{"compound": "ZnAu6", "space_group": "P4/mmm", "method": "r2SCAN", "E_f [eV per atom]": 0.0}